{"formula": "amorphous ternary oxide containing indium and gallium in a mole ratio of 3 to 1", "case": "Ga atom (bonded to 4 O at 1.81 to 1.90 Å) (the lower in coupling of 2 such), quenched sample no. 2, free of defects", "xc": "r²SCAN", "remark": "such values missed their lab check; a learned potential made the glass", "⁷¹Ga QCC (C_Q) [MHz]": -11.2, "quadrupolar asymmetry parameter ηQ": 0.82}
{"formula": "titanium nitride TiN", "sg": "Fm-3m", "case": "(3 1 1) facet, N termination, N site 1.12 Å deeper than the outermost atom, 15.3 Å slab with Ti-terminated back face, cleaved at a 0.64 Å interplanar gap, geometry optimized with 1×1 periodicity", "xc": "r²SCAN", "remark": "r2SCAN probably overstates the clean faces' magnetism", "out-of-plane displacement Δz from the bulk site (positive outward) [angstrom]": -0.04, "lateral displacement relative to the bulk-terminated position [angstrom]": 0.02, "net Bader charge [e]": -1.68, "minimum N-Ti distance [angstrom]": 2.031, "site-resolved magnetic moment [μB]": 0.00}
{"formula": "phosphorus-doped oxide (PSG) with 1 P per 8 Si (Si32P4O74 cell)", "case": "one Ar atom, most favorable site in one cell, center to nearest glass atom 3.02 Å before insertion, shortest contact after insertion 3.16 Å for Ar–O, no thermal motion", "xc": "r²SCAN+rVV10", "remark": "the glass is a bond-switching model", "Bader effective charge of argon [e]": 0.00, "maximum displacement magnitude among the glass matrix atoms [angstrom]": 0.32, "strain energy of the glass network [eV]": 0.01}
{"formula": "bixbyite In2O3", "case": "point defect Cr_In, 6-fold O-coordinated In site, mean distance 2.18 Å, total magnetic moment 2 μB for q = +1 and 3 μB for q = 0, metastable configuration for q = +1", "xc": "HSE", "remark": "such energies were too low in their lab check", "Eem^vert (e⁻ capture, initial q = +1) [eV]": 0.67, "vertical absorption energy for exciting an electron from the defect at charge 0 to the conduction band [eV]": 2.46}